First-principles data

1. reaction Ir(C2H4)2(acac)* → Ir(CH3C(O)CC(CH3)O)(C2H4)2* + H* on Ir(111) precovered with 7.4 Si per nm², 1.61 nm² cell, acac: acetylacetonate: rev-vdW-DF2 (remark: this method missed its lab check on clean surfaces' barriers) barrier height from the adsorbed reactant to the transition state 1.40 eV, saddle-point energy with respect to the gaseous reactant -1.74 eV
2. bare rutile GeO2(110), ordered monolayer of the phosphonic acid C10H6F17O3P (R-PO(OH)2 → RPO3H* + H*, R = 1H,1H,2H,2H-perfluorodecyl, H* on a surface anion): r2SCAN+rVV10 on rev-vdW-DF2 geometries (remark: this kind of calculation missed its lab check; sensitive to the slab's thickness; at one density or more, a proton has passed between the heads, so the equation gives their average form; at one density or more, protons moved, so the layer isn't quite the equation's product) most favourable monolayer density in terms of energy per molecule (of 2.24, 2.8 and 3.74) 2.24 molecules/nm²
3. interface-adjacent H interstitial in the SiO2/GaN(1-100) heterostructure, depth of 3.5 Å in amorphous SiO2 from interface 2, 1 O neighbor(s) in charge state +1, 1 Si neighbor(s) in charge state -1: TASK (remark: one site in one model; its depth differs with its charge; the same calculation in HSE06 missed its lab check) effective correlation energy U (negative for negative-U behavior), charge state 0 -3.73 eV
4. SiO2(101) (α-cristobalite, 4.9 single silanols/nm²), reaction Sn-O-H* + SiH(NMe2)3 → Sn-O-SiH(NMe2)2* + HNMe2 (next cycle's ligand exchange; following O-H* + SnCl4 → O-SnCl3* + HCl and then O-SnCl3* + H2O → O-SnCl2(OH)* + HCl and then O-SnCl2(OH)* + H2O → O-SnCl(OH)2* + HCl and then O-SnCl(OH)2* + H2O → O-Sn(OH)3* + HCl; the grafted Sn is bonded to one O and one OH of the surface), 1.63 nm² surface cell: rev-vdW-DF2//r2SCAN+rVV10 (remark: not checked against measurements; includes a rearrangement of the surface; the starting surface has a lower form) reactant adsorption energy (negative if bound) -1.03 eV
5. amorphous Ga-Zn-O with Ga:Zn = 2:1, Ga atom (bonded to 4 O at 1.79 to 1.87 Å) (the lower in coupling of 2 such), pristine, quenched model 4: HSE06 on r2SCAN geometries (remark: such values missed their lab check; a learned potential made the glass) NQCC C_Q for Ga-71 12.1 MHz
6. the gas-phase ion-pair formation e⁻ + GeH3(NHtBu) → GeH3⁻ + NHtBu⁺ (rearranged) + e⁻: CCSD(T)//ωB97X-D3(BJ) (remark: not checked against measurements) thermodynamic threshold (T = 0 K) 6.79 eV
7. a single Pt adatom at an A step (with a square microfacet) of Hf(0001): r2SCAN+rVV10 (remark: this method missed its lab check on barriers; the slab's magnetism may be an artefact) activation energy for adatom hopping along the foot of the step 0.767 eV, EES (hopping), descent saddle relative to terrace saddle 0.977 eV, Ehrlich–Schwöbel barrier via atomic exchange (saddle-point energy at the step minus that on the terrace) 0.502 eV
8. As monovacancy near the interface of Al2O3-capped, Ga-terminated GaAs(001), 4.7 Å into the GaAs from interface 1, the upper cation-terminated (001) face of GaAs against Al2O3, at a site bonded to 4 Ga, Fermi level at the VBM of GaAs, against grey As: DFT (r2SCAN) (remark: one site in one model; the defect moves or rebonds away from this site; not checked against measurements) formation energy (q = -2) 4.89 eV, formation energy (q = -3) 5.49 eV
9. hexagonal La2O3 (space group P-3m1), Y on La's site next to interstitial O, in its lowest form at each charge: DD-r2SCAN (remark: not checked against measurements) lowest principal value of the force dipole tensor at defect charge q = 0 (positive when it dilates the crystal) 0.1 eV, intermediate eigenvalue of the elastic dipole tensor in charge state 0 (positive for lattice expansion) 3.6 eV, maximum eigenvalue of the elastic dipole tensor Pij for q = 0 (positive = expansive) 10.1 eV
10. NbN (niobium nitride) (space group Fm-3m), strained along the (110) plane normal, no lateral cell relaxation: DFT (r2SCAN) (remark: in r2SCAN the structure is unstable, or nearly so, even before it's strained) d(Nb–N) of the most stretched bond at tensile strain ε = 33% 2.595 Å, d(Nb–N) of the most stretched bond at tensile strain ε = 36% 2.633 Å, d(Nb–N) of the most stretched bond at tensile strain ε = 39% 2.671 Å, d(Nb–N) of the most stretched bond at tensile strain ε = 42% 2.709 Å, d(Nb–N) of the most stretched bond at tensile strain ε = 45% 2.747 Å, d(Nb–N) of the most stretched bond at tensile strain ε = 48% 2.786 Å
11. amorphous Al2O3 on amorphous InGaZn4O7, Ga atom (bonded to 4 O at 1.82 to 1.90 Å; 3.2 Å from the defect's centre; 3.5 Å into the amorphous InGaZn4O7 from the interface) at an O vacancy with added N (charge +2; spin moment 1 μB; 0.6 Å into the amorphous InGaZn4O7 from the interface) in a stack: r2SCAN ΔSCF on HSE06 geometries (remark: atoms' shifts narrowly missed their lab check; one small model of the interface; the mean of any spin-split line; includes a wider rearrangement of the stack) ΔBE(Ga 2p) vs. the interior mean of defect-free amorphous InGaZn4O7 0.45 eV
12. S_N at a two-Si-backed N dangling-bond site near the interface of Si3N4 with the polar faces of GaN, a-Si3N4/GaN(0001) Ga-face, interface 1, 5.4 Å into the a-Si3N4: HISS (remark: one site in one model; shallow levels aren't counted) most stable defect charge state with the Fermi energy at the valence-band maximum of GaN 1 e, thermodynamically stable charge state at EF = E_CBM in GaN 0.00 e
13. Ti adatom at a close-packed Nb(110) step: DFT (PBEsol) (remark: functionals disagree on its spin) nearest-neighbor Nb distance at the step foot 2.54 Å, net Bader charge at the bottom of the step 0.44 e, absolute Hirshfeld spin moment at the foot of the step 0.00 μ_B
14. the reactant complex of the gas-phase abstraction TiCpCl3 + SiCl3 → TiCpCl2 + SiCl4, doublet: PW6B95-D3(BJ)//ωB97X-D3(BJ) (remark: not checked against measurements) enthalpy relative to the separated reactants at 298 K -24.0 kJ mol⁻¹
15. β-gallium oxide, C_O–V_O center, O sites: CN = 3 to Ga, d_avg = 1.91 Å, and CN = 4 to Ga, d_avg = 2.01 Å, M = 1 μB (q = -1), 0 μB (q = -2), metastable at q = -2: DFT (r2SCAN) (remark: one charge is never the lowest (negative U); such barriers missed their lab check, and real ones can be far lower) classical barrier to electron trapping by the defect in charge state -1, from configuration-coordinate curves 0.23 eV, Marcus-theory energy barrier to electron capture, initial charge -1 0.22 eV
16. amorphous In-Zn oxide (In:Zn = 1:1), O atom (bonded to 2 In and 2 Zn; 2.49 Å from the defect) at an O vacancy with one H 3.4 Å away (charge -1; as H on metal; the missing O was bonded to 3 In and 1 Zn; the metals nearest to the vacant site are Zn at 1.6 Å, In at 1.9 Å, In at 1.9 Å, In at 2.8 Å and In at 3.4 Å): LAK on r2SCAN geometries (remark: such values missed their lab check; a learned potential made the glass; it may ionize in a larger cell; metals trap two of the electrons, and in HSE06 such forms are almost never as stable as charge +1) ¹⁷O quadrupolar coupling constant C_Q 3.39 MHz
17. Cu (space group Fm-3m), cleavage through a sheet of Ru on Cu sites in the (111) plane, 9.04 Ru per nm² or 1 per 2 primitive cells of the plane, neutral cell, cut between atomic planes 2.06 Å apart, with Ru on the relaxed surface after cleaving: DFT (r2SCAN) work function (of the face with Ru) 5.2 eV
18. the gas-phase protolysis GaH2(C2H5) + H2 → GaH3 + C2H6: ωB97X-D3(BJ) distance between the newly bonded Ga and H atoms in the first product 1.57 Å, Ga–H Mayer bond order in the first product (new bond) 0.96, Ga Hirshfeld charge (first product) 0.40 e, r_H–C (new bond in product 2) 1.10 Å, MBO of the newly formed H–C bond in product 2 0.98
19. zincite (zinc oxide), Li_Zn–Si_Zn center, charge +1, Cs symmetry, local vibrational mode: the 2nd highest of 8 found about its light atoms, mainly a stretch of O-Si: DFT (r2SCAN) (remark: its lab check passed, but had no case like this; further local modes may be missing) ²⁸Si→³⁰Si isotope shift of the harmonic frequency for the defect's Si atom -12.1 1/cm, ¹⁶O → ¹⁸O isotope shift of the harmonic frequency for an O atom 1.66 Å from the defect Si atom -13.6 1/cm
20. monoclinic ZrO2(-111) hydroxylated to 4.5 bridged OH groups/nm², C atom (bonded to 2 H, C and Zn, and to Zr of the surface) of intact adsorbed ZnEt2, at a coverage of 0.75/nm²: r2SCAN ΔSCF on r2SCAN+rVV10 geometries (remark: not checked against measurements; a bond of the surface opens) C 1s CLS relative to C bonded to 2 H, C and Zn in gas-phase DEZ -1.23 eV, initial-state contribution to the C 1s core-level shift relative to C bonded to 2 H, C and Zn in gas-phase ZnEt2 0.20 eV, final-state (screening) part of the C 1s shift (relative to C bonded to 2 H, C and Zn in gaseous ZnEt2) -1.43 eV
21. amorphous oxide with a metal composition of In:Ga:Zn = 1:4:1, H atom (neighbours Ga at 1.60 Å (which has 3 O), In at 2.06 Å (5 O); nearest O at 2.66 and 2.69 Å) at an O vacancy holding one H (charge 0; as H on metal; the missing O was bonded to 1 In and 2 Ga; nearest metals Ga at 1.7 Å, In at 2.2 Å, Ga at 2.9 Å, Ga at 3.2 Å and Ga at 3.6 Å): LAK on r2SCAN geometries (remark: not checked against measurements; a learned potential made the glass; it may ionize in a larger cell; this form is never the stable one in HSE06) Fermi contact term of the ¹H hyperfine interaction 4.2 MHz, ¹H HFCC (smallest-magnitude principal component) 3.1 MHz, ¹H A-tensor principal value (middle by absolute value) 3.4 MHz, largest-magnitude principal value of the ¹H hyperfine tensor 6.1 MHz
22. 3C-silicon carbide (space group F-43m), Ga_Si, N↑ − N↓ equivalent to 1 μB at q = 0 and 0 μB at q = -1: DD-r2SCAN generalised configuration coordinate offset ΔQ between the 0 and -1 charge states 0.91 amu^½ Å, peak atomic displacement for the 0/-1 charge-state pair 0.08 Å
23. amorphous Al2O3 on amorphous SiO2, O atom (bonded to 3 Al at 1.78 to 1.92 Å; 2.7 Å from the defect's centre; 0.5 Å into the amorphous Al2O3 from the interface) at interstitial O (charge -2; 0.4 Å into the amorphous SiO2 from the interface) in a stack: PBEsol ΔSCF on HSE06 geometries (remark: atoms' shifts narrowly missed their lab check; one small model of the interface; includes a wider rearrangement of the stack; atoms move off their sites; a lower structure may be missing) ΔBE(O 1s) vs. the interior mean of defect-free amorphous Al2O3 -2.08 eV, O 1s binding energy shift due to initial-state effects, relative to the line averaged over the interior of the amorphous Al2O3 before the defect is introduced -2.06 eV, final-state term in ΔEB(O 1s), taking the interior mean of the defect-free amorphous Al2O3 as zero -0.02 eV
24. Co(CO)4* → Co(CO)3* + CO* on the (100) face of CoSi, Co/Si-terminated, with 2.6 N(CH3)2 nm⁻² preadsorbed, 1.17 nm² surface supercell: harmonic transition-state theory on rev-vdW-DF2 (remark: this method missed its lab check on clean surfaces' barriers; an adsorbed state may be short-lived; it may split as it lands; the barrier may be too high, as the path starts above the reactants' lowest state; the saddle is mainly another motion than the bond's breaking; may be too fast, as any rise to the separated fragments isn't counted) log10 kf(200 °C) in s⁻¹ 7.6, log10 kf(300 °C) in s⁻¹ 8.5, log10 kf(400 °C) in s⁻¹ 9.0
25. OsAl (space group Pm-3m), vacancy-mediated migration of Ag, substituting for Os, as a complex with a vacant Os site: optB86b-vdW on r2SCAN geometries (remark: not checked against measurements) solute–vacancy binding energy (positive = attractive) 0.25 eV
26. IrO2 (iridium oxide) (space group P42/mnm), Ti_i: DFT (r2SCAN) (remark: not checked against measurements) heat of solution of Ti from bulk titanium -2.17 eV
27. amorphous Ta2O5 with 4.7 OH per nm², surface Ta atom (bonded to 6 O; 3.8 Å below the adsorbate-free surface's top heavy atom) beside intact adsorbed HfCl4, coverage 0.79 per nm²: r2SCAN+rVV10 (remark: one small patch, and a learned potential made the glass; the surface is metastable, as it has a lower form) shortest Ta-O bond distance 1.86 Å, maximum Ta–O bond length 2.41 Å
28. HfSiO4 (hafnium silicate) (space group I41/amd), Si_Hf–Ti_Hf center, charge -1, spin 1/2, about Cs symmetry, nucleus: Si with 4 O at 1.63 to 1.65 Å, 3.12 Å from the atom with the most spin: r2SCAN on HSE06 geometries N↑ − N↓ in the atom's Voronoi cell 0.001 electrons
29. single In atom adsorbed at an A-type, square-microfaceted step of Ru(0001): DFT (PBEsol) step attachment energy at the ascending step edge, relative to the terrace (negative if bound to the step) -0.961 eV
30. polar Pca2₁ phase of Hf0.5Zr0.5O2 with 6.25 cat.% Sr and 12.5 cat.% Nb, no applied stress, one SQS realization with cell contents Hf13Zr13Nb4Sr2O64: r2SCAN+rVV10 (remark: not checked against measurements) VRH bulk modulus 197 GPa, Hill-averaged shear modulus 97 GPa
31. gaseous SiHFClBr, name: bromochlorofluorosilane: binary-encounter-Bethe (BEB) theory on G0W0 levels//ωB97X-D3(BJ) (remark: not checked against measurements) total EI cross section (100 eV) 10.8 Å², total EI cross section (200 eV) 8.50 Å², total EI cross section (500 eV) 4.97 Å², total EI cross section (1000 eV) 3.01 Å²
32. reaction HfCp2* + H* → Hf(Cp)* + CpH* on Si-terminated HfSi(210) (axes b < c < a): optB88-vdW//rev-vdW-DF2 (remark: this method puts whole depositions too far uphill) energy change of the surface reaction, each species adsorbed on its own 0.41 eV